DFT results

DFT-r2SCAN run on Zn in fcc Rh (at the Σ5 (001) twist GB), solute coverage 1.38 atoms/nm² (remark: this method missed its lab check) finished: solute segregation energy from its most stable site in bulk Rh to the most favourable segregation site (negative for exothermic segregation) = -0.21 eV
DFT-r2SCAN run on in-plane Ti diffusion at the Rh(111)/TiN(111) coincidence interface (N-terminated TiN), 16:13 lattice match, 13.9° rotation, strains of -0.4% and -0.4% in TiN (remark: this method missed its lab check; an idealized interface) finished: segregation energy relative to the most stable site in bulk Rh (negative = favourable) = -1.24 eV